formula; space group; system; method; result
VAu; P4/nmm; at 16 GPa; PBEsol+DMFT; "largest local d moment surviving at long times in the paramagnet 0.589 Bohr magnetons; largest instantaneous d-shell magnetic moment 1.985 Bohr magnetons; quasiparticle mass enhancement 1.575"
NbCo2Zn; Fm-3m; -; PBEsol+DMFT; "largest local d moment surviving at long times in the paramagnet 0.379 Bohr magnetons; largest instantaneous d-shell magnetic moment 1.733 Bohr magnetons; quasiparticle mass enhancement 1.662"
rhombohedral Ta2VCo3; R-3m; -; PBEsol+DMFT; "largest local d moment surviving at long times in the paramagnet 0.161 Bohr magnetons; largest instantaneous d-shell magnetic moment 1.828 Bohr magnetons; quasiparticle mass enhancement 1.215"
TiZrWN3; P-6; -; PBEsol+DMFT; "largest local d moment surviving at long times in the paramagnet 0.099 Bohr magnetons; largest instantaneous d-shell magnetic moment 1.427 Bohr magnetons; quasiparticle mass enhancement 1.048"
triclinic FeTiF6; P-1; on the lattice of MnTiF6; PBEsol+DMFT; "largest local d moment surviving at long times in the paramagnet 3.890 Bohr magnetons; largest instantaneous d-shell magnetic moment 3.904 Bohr magnetons"
tetragonal CrAu2Pd; P4/mmm; -; PBEsol+DMFT; "largest local d moment surviving at long times in the paramagnet 4.374 Bohr magnetons; largest instantaneous d-shell magnetic moment 4.453 Bohr magnetons"
trigonal WMo2S5Te; P3m1; -0.5% biaxial strain in the (0001) plane; PBEsol+DMFT; "largest local d moment surviving at long times in the paramagnet 0.000 Bohr magnetons; largest instantaneous d-shell magnetic moment 1.749 Bohr magnetons"
CrB-type YCo; -; -; PBEsol+DMFT; "largest local d moment surviving at long times in the paramagnet 0.467 Bohr magnetons; largest instantaneous d-shell magnetic moment 1.474 Bohr magnetons; quasiparticle mass enhancement 1.803"